Cd3ZnO4 (space group Cmmm), neutral Zn-on-Cd antisite (site 1 of 2), 32-atom cell, from the pure elements / MACE-MPA-0 (machine-learned potential) / formation energy -0.4 eV
ZrSc6Se8 (space group No. 139), neutral selenium-site vacancy (V_Se) (6-fold site), 30-atom cell, from the pure elements / r2SCAN meta-GGA (remark: doubtful) / formation energy 4.1 eV
Pd5YSi (space group No. 123), neutral silicon-site vacancy (V_Si), 28-atom cell, from the pure elements / DFT-LDA (remark: doubtful: it includes the strain energy of another functional's geometry) / formation energy 4.8 eV
TaSi7C8 (space group No. 8), neutral tantalum on the silicon site (Ta_Si) (site 7 of 7), 32-atom cell, from the pure elements / r2SCAN meta-GGA / formation energy 2.8 eV
Ag9In2Ga (space group P4/mmm), neutral In vacancy, 24-atom cell, from the pure elements / r2SCAN meta-GGA / formation energy 0.8 eV
PtRh3Te8 (space group No. 12), neutral rhodium on the tellurium site (Rh_Te) (site 1 of 3), 36-atom cell, from the pure elements / r²SCAN+SOC (remark: doubtful: it includes the strain energy of another functional's geometry) / formation energy 2.5 eV
Sr2NH (space group No. 166), neutral strontium-site vacancy (V_Sr), 28-atom cell, from the pure elements / HSE06 hybrid DFT / formation energy 4.0 eV
Sn2Pb5S7 (space group No. 2), neutral lead-site vacancy (V_Pb) (site 3 of 3), 28-atom cell, from the pure elements / DFT (PBEsol) / formation energy 1.7 eV